bare AlN(10-10), B atom (in B2H6; bonded to 4 H, and to Al of the surface) of reacted B2H6 (rearranged), coverage 1.08 per nm²
functional: r2SCAN ΔSCF on r2SCAN+rVV10 geometries
remark: its lab check passed, but had no case like this; other products may be lower
B 1s core ionization energy (relative to the vacuum level of the surface with no adsorbate, calibrated using one experimental peak): 194.36 eV

bare Pt(111) slab, B atom (in B2H3; bonded to 2 H and B, and to 2 Pt of the surface; one of 2 alike) of reacted B2H6 (split into B2H3 (on Pt) and 3 × H (on Pt)), at a coverage of 0.94/nm²
functional: RPBE ΔSCF on r2SCAN+rVV10 geometries
remark: its lab check passed, but had no case like this; other products may be lower
B 1s binding energy (referenced to the Fermi level, calibrated to one measured line): 189.17 eV

clean α-Al2O3(0001), B atom (in BCl2; bonded to 2 Cl, and to O of the surface) of the adsorbed product of the step BCl3 → BCl2* + Cl*, at a coverage of 0.73/nm²
functional: PBEsol ΔSCF on r2SCAN+rVV10 geometries
remark: its lab check passed, but had no case like this; the product may have lower forms; less sure, as electrons probably drifted into a level that the hole pulls down
B 1s core ionization energy (relative to the vacuum level of the surface with no adsorbate, calibrated using one experimental peak): 199.55 eV